We ran r2SCAN meta-GGA on Ti4Ir2Co4NiPtAl4 in I-42m and found that its magnetic moment is 0.37 μB/atom.
When an antimony-for-aluminum substitution in khatyrkite (Al$_{2}$Cu) (with 3.12% antimony) is calculated with r2SCAN meta-GGA, the electronic density of states near the Fermi level (within about 0.4 eV) is 0.291 states/eV per atom.
We ran r²SCAN+rVV10 on a neutral vanadium vacancy (site 2 of 2) in rhombohedral V$_{2}$CrGaO$_{6}$ in R3 (calculated in a cell of 40 atoms) and found that its net magnetic moment of the simulation cell (spin only) is 1 μB and its maximum local spin moment is 2.469 μB.
When tetragonal ordered Pt$_{3}$Si$_{0.25}$Ge$_{0.75}$ in P-42m is calculated with HSE12s, the volume is 14.9 Å^3/atom.
When a (100)-oriented slab of TiCoPtGa (film thickness ~10 Å) is calculated with DFT (PBEsol), the electronic density of states near the Fermi level (within about 0.2 eV) is 0.716 states/eV per atom.
We ran r2SCAN meta-GGA on a neutral zinc vacancy (4-fold site) in tetragonal Sr$_{2}$Pt$_{4}$Zn$_{3}$Al in P-4m2 (40-site supercell, all Δμ = 0 relative to the elemental phases) and found that its ΔE$_{f}$ is 1.53 eV.
When tetragonal sodium thioantimonate is calculated with r2SCAN meta-GGA, the E$_{f}$ is -0.96 eV per atom.
We ran N12 on the neutral manganese self-interstitial in tetragonal MnAu$_{4}$Al$_{2}$ in I4/mmm (28-site supercell, all Δμ = 0 relative to the elemental phases) (remark: doubtful: it includes the strain energy of another functional's geometry) and found that its ΔE$_{f}$ is 0.07 eV.